First-principles data

| compound | symmetry | system | theory | remark | result | experiment |
|---|---|---|---|---|---|---|
| ordered Sn0.5Si0.5C | No. 186 | ε_biax = -2.4% in the (0001) plane | r2SCAN meta-GGA | - | calculated E_gap 1.2 eV | - |
| InAlP2 | P3m1 | - | DFT-LDA | - | transverse wave speed cT in a polycrystalline solid 3.224 km/s; θD from elastic constants 380.0 K | - |
| Ag3In | No. 65 | - | DFT (PBEsol) | doubtful | average vF 10.29 10⁵ m/s | - |
| Lu3Ni2Ge2 | No. 57 | - | DFT (PBE) | - | maximum local spin moment 0.000 Bohr magnetons | - |
| ScBi2FeO6 | R3 | +2% biaxial strain in the (0001) plane | HSEsol | not the ground state | net magnetic moment μ 0.5 Bohr magnetons per atom | - |
| CoPtPdMn | No. 47 | - | DFT (PBE) | - | cell volume per atom 14 Å³ per atom | - |
| ordered In0.5Ga0.5P0.25As0.75 | No. 6 | - | DFT (PBEsol) | without LO-TO splitting | highest-frequency Γ mode without LO–TO splitting 317 cm⁻¹ | - |
| 4H-carborundum | - | +2% biaxial strain in (11-20), no Poisson relaxation | GFN1-xTB (tight binding) | - | average electron effective mass 0.54 m_0 | unstrained SiC (4H, P63mc): electron mass 0.36 m_e (conductivity) |